Calculated properties

transition-state theory on rev-vdW-DF2 with r2SCAN+rVV10's prefactor gives a Rh adatom on bare MgO(100) (remark: the same calculation in r2SCAN+rVV10 missed its lab check on barriers; only a scale, as the barrier is under 3 kT) a jump rate per path along the easiest diffusion direction at 400 °C of 7.4e+10 s⁻¹.
transition-state theory on r2SCAN+rVV10 gives a single Ru adatom on 1 ML pseudomorphic Ir/Cu(111) (remark: not checked against measurements; a lower route may have been missed; functionals disagree on its spin; the added element's arrangement is assumed; the prefactor is assumed, and may be tenfold off) a jump rate per path along the easiest diffusion direction at 25 °C of 1400 s⁻¹, a jump rate per path along the easiest diffusion direction at 100 °C of 160000 s⁻¹, a jump rate per path along the easiest diffusion direction at 250 °C of 3.5e+07 s⁻¹ and a jump rate per path along the easiest diffusion direction at 400 °C of 7.6e+08 s⁻¹.
transition-state theory on r2SCAN+rVV10 gives a single Mo adatom on bare TiC(100) (remark: this method missed its lab check on barriers) a jump rate per path along the easiest diffusion direction at 25 °C of 2.9e-05 s⁻¹, a jump rate per path along the easiest diffusion direction at 100 °C of 0.097 s⁻¹, a jump rate per path along the easiest diffusion direction at 250 °C of 1000 s⁻¹ and a jump rate per path along the easiest diffusion direction at 400 °C of 170000 s⁻¹.
transition-state theory on r2SCAN+rVV10 gives a Pt adatom on bare AlN(10-10) (remark: this method missed its lab check on barriers) a jump rate per path along the easiest diffusion direction at 25 °C of 3.9 s⁻¹, a jump rate per path along the easiest diffusion direction at 100 °C of 930 s⁻¹, a jump rate per path along the easiest diffusion direction at 250 °C of 470000 s⁻¹ and a jump rate per path along the easiest diffusion direction at 400 °C of 1.5e+07 s⁻¹.
transition-state theory on RPBE gives a single Ni adatom on TiN(111), with a full layer of NH in the places of the next N (remark: the same calculation in r2SCAN+rVV10 missed its lab check on barriers; an idealized termination; the prefactor is assumed, and may be tenfold off) a jump rate per path along the easiest diffusion direction at 25 °C of 4e-06 s⁻¹, a jump rate per path along the easiest diffusion direction at 100 °C of 0.023 s⁻¹, a jump rate per path along the easiest diffusion direction at 250 °C of 470 s⁻¹ and a jump rate per path along the easiest diffusion direction at 400 °C of 120000 s⁻¹.
transition-state theory on r2SCAN+rVV10 predicts that Cu_1 on W(100) (remark: this method missed its lab check on barriers; the slab's magnetism may be an artefact) has a jump rate per path along the easiest diffusion direction at 25 °C of 0.51 s⁻¹, a jump rate per path along the easiest diffusion direction at 100 °C of 190 s⁻¹, a jump rate per path along the easiest diffusion direction at 250 °C of 170000 s⁻¹ and a jump rate per path along the easiest diffusion direction at 400 °C of 7.3e+06 s⁻¹.
transition-state theory on r2SCAN+rVV10 predicts that an isolated Nb adatom on one pseudomorphic Nb layer grown on Ta(110) (remark: not checked against measurements; functionals disagree on its spin; the added element's arrangement is assumed) has a jump rate per path along the easiest diffusion direction at 25 °C of 2.7e+07 s⁻¹, a jump rate per path along the easiest diffusion direction at 100 °C of 2.5e+08 s⁻¹, a jump rate per path along the easiest diffusion direction at 250 °C of 3.3e+09 s⁻¹ and a jump rate per path along the easiest diffusion direction at 400 °C of 1.4e+10 s⁻¹.
transition-state theory on r2SCAN+rVV10 gives a single germanium adatom on the hydrogen-terminated (111) surface of silicon (one hydrogen atom per top-layer atom) (remark: this method missed its lab check on barriers; it has partly or wholly broken a bond of the surface; the prefactor is assumed, and may be tenfold off) a jump rate per path along the easiest diffusion direction at 25 °C of 7.2e-06 s⁻¹, a jump rate per path along the easiest diffusion direction at 100 °C of 0.036 s⁻¹, a jump rate per path along the easiest diffusion direction at 250 °C of 660 s⁻¹ and a jump rate per path along the easiest diffusion direction at 400 °C of 160000 s⁻¹.
transition-state theory on RPBE predicts that an isolated Co adatom on Co(0001) with 0.25 ML I (remark: not checked against measurements; the added element's arrangement is assumed; the prefactor is assumed, and may be tenfold off) has a jump rate per path along the easiest diffusion direction at 25 °C of 1.6e+07 s⁻¹, a jump rate per path along the easiest diffusion direction at 100 °C of 2.7e+08 s⁻¹, a jump rate per path along the easiest diffusion direction at 250 °C of 7.2e+09 s⁻¹ and a jump rate per path along the easiest diffusion direction at 400 °C of 4.7e+10 s⁻¹.
transition-state theory on r2SCAN+rVV10 predicts that a single Cu adatom on monolayer MoS2 under 3% of biaxial tension (remark: this method missed its lab check on barriers; may depend on the cell and k-mesh) has a jump rate per path along the easiest diffusion direction at 25 °C of 110000 s⁻¹, a jump rate per path along the easiest diffusion direction at 100 °C of 3.7e+06 s⁻¹, a jump rate per path along the easiest diffusion direction at 250 °C of 1.9e+08 s⁻¹ and a jump rate per path along the easiest diffusion direction at 400 °C of 1.7e+09 s⁻¹.
transition-state theory on PBEsol with r2SCAN+rVV10's prefactor predicts that Ru_1 on Rh(100) (remark: the same calculation in r2SCAN+rVV10 missed its lab check on barriers; functionals disagree on its spin) has a jump rate per path along the easiest diffusion direction at 25 °C of 7.6e-07 s⁻¹, a jump rate per path along the easiest diffusion direction at 100 °C of 0.0040 s⁻¹, a jump rate per path along the easiest diffusion direction at 250 °C of 71 s⁻¹ and a jump rate per path along the easiest diffusion direction at 400 °C of 16000 s⁻¹.
transition-state theory on rev-vdW-DF2 with r2SCAN+rVV10's prefactor gives a single Cu adatom on bare wurtzite ZnO(10-10) (remark: the same calculation in r2SCAN+rVV10 missed its lab check on barriers) a jump rate per path along the easiest diffusion direction at 25 °C of 9.3e+07 s⁻¹, a jump rate per path along the easiest diffusion direction at 100 °C of 7.7e+08 s⁻¹, a jump rate per path along the easiest diffusion direction at 250 °C of 8.6e+09 s⁻¹ and a jump rate per path along the easiest diffusion direction at 400 °C of 3.3e+10 s⁻¹.